1. Re adatom on Cu(110): transition-state theory on PBEsol with r2SCAN+rVV10's prefactor (remark: the same calculation in r2SCAN+rVV10 missed its lab check on barriers; the adatom is metastable, as it's lower once it enters or rearranges the surface; functionals disagree on its spin; the prefactor is assumed, and may be tenfold off; only a scale, as the barrier is under 3 kT) per-path rate constant for adatom exchange with a surface atom at 400 °C 2.8e+11 s⁻¹
2. single Co adatom on Al(111) with Bi in a quarter of its top layer: transition-state theory on r2SCAN+rVV10 (remark: not checked against measurements; the search for paths was incomplete; a lower route may have been missed; the adatom is metastable, as it's lower once it enters or rearranges the surface; the adatom is partly embedded, or the surface buckles under it; the added element's arrangement is assumed; the prefactor is assumed, and may be tenfold off) per-path rate constant for adatom exchange with a surface atom at 25 °C 1.4e+10 s⁻¹, per-path rate constant for adatom exchange with a surface atom at 100 °C 5.9e+10 s⁻¹, per-path rate constant for adatom exchange with a surface atom at 250 °C 3.3e+11 s⁻¹
3. Nb adatom on Rh(100): transition-state theory on PBEsol with r2SCAN+rVV10's prefactor (remark: the same calculation in r2SCAN+rVV10 missed its lab check on barriers; the adatom is metastable, as it's lower once it enters or rearranges the surface; the prefactor is assumed, and may be tenfold off) per-path rate constant for adatom exchange with a surface atom at 25 °C 1.2e-09 s⁻¹, per-path rate constant for adatom exchange with a surface atom at 100 °C 2.2e-05 s⁻¹, per-path rate constant for adatom exchange with a surface atom at 250 °C 1.7 s⁻¹, per-path rate constant for adatom exchange with a surface atom at 400 °C 840 s⁻¹